Task: estimate the r²SCAN+U result for Zn3MnFe8O16 (P-4m2, No. 115).
Answer: average volume per atom 10.8 A^3/atom

Q: What does r²SCAN+U+rVV10 give for AgMnH2Cl8 (C2/m, No. 12)?
A: The average volume per atom is 21.6 A^3/atom.

Q: What does DFT-r2SCAN give for Sc4Ni2C5 (Pmm2, No. 25)?
A: The average volume per atom is 11.8 A^3/atom.

Task: estimate the DFT-r2SCAN result for Mg2ZrTiN4 (P2/m, No. 10).
Answer: average volume per atom 10.6 A^3/atom